Simulation summary

| Compound | Symmetry | Case | measured | Theory | Remark | Result |
|---|---|---|---|---|---|---|
| CsRbTlInO₄ | P2/m, No. 10 | - | - | r2SCAN+D4 | - | maximum zone-centre vibrational frequency of the computational cell 475.1 cm⁻¹ |
| delta-AuSn | - | - | - | SOGGA | - | DOS within ~0.2 eV of E_F 0.318 states/eV per atom; ⟨v_F⟩ 11.32 10⁵ m/s |
| barium disulfide | Immm, No. 71 | - | - | DFT-PBEsol | - | lowest zone-center optical phonon frequency (negative if imaginary) 96.50 cm⁻¹ |
| ScPtNiZn | F222, No. 22 | - | - | HISS | - | average volume per atom 15 Å3/atom |
| Cd₄MgS₄Se | R3m, No. 160 | (112̄0)-plane biaxial strain: +2.4% | - | DFT (r2SCAN) | doubtful | static dielectric constant ε_0 9 |
| FeCo₂Mg₄ | I4/mmm, No. 139 | - | - | DFT (r2SCAN) | doubtful: it relaxed to a cell whose proportions differ from the given one's by over 8% | K_0 64 GPa |
| SrZnPd₂Ga | I4̄m2, No. 119 | - | - | hybrid DFT (HSE06) | - | DOS within ~0.2 eV of E_F 0.355 states/eV per atom |
| Ti₂NbSn | Ama2, No. 40 | - | - | DFT-PBEsol | - | DOS within ~0.2 eV of E_F 1.573 states/eV per atom; shear modulus (VRH average) 33.86 GPa; modulus of elasticity (Hill average) 93.96 GPa; Poisson's ratio (Voigt–Reuss–Hill average) 0.388; aggregate compressional wave velocity V_P 5.049 km/s; transverse elastic wave velocity in the polycrystal 2.163 km/s |
| PtRh₂Cd | Cmmm, No. 65 | cell parameters taken from PtRh₂Zn | - | hybrid DFT (HSE06) | - | DOS within ~0.2 eV of E_F 0.561 states/eV per atom; ⟨v_F⟩ 6.350 10⁵ m/s |
| CsRb3Sr2Ca2As4 | Fmm2 | - | - | r2SCAN+D3(BJ)-ATM | - | theoretical band gap 1.5 eV |
| InB₃P₂Sb₂ | P4̄m2, No. 115 | - | - | mBEEF | - | E_form 0.2 eV atom⁻¹ |
| zirconium(IV) sulfide | P6₃mc, No. 186 | - | ZrS2 (phase not stated): band gap 1.7 eV (bulk) | HISS | - | theoretical band gap 2.3 eV |
| Cs6OTe2 | Fm-3m | - | - | MACE-MPA-0 (machine-learned potential) | without LO-TO splitting | highest-frequency Γ mode without LO–TO splitting 190 cm⁻¹ |
| HfZr₃Pd₆Ag₂ | I4mm, No. 107 | - | - | DFT-PBEsol | - | K_0 163 GPa |
| RbCdIrI2Br2Cl2 | P1 | - | - | DFT-PBEsol | - | electron band mass 1.33 mₑ |
| Cs2ZnO2 | Ibam | - | - | SevenNet-0 (machine-learned potential) | - | K_0 22 GPa |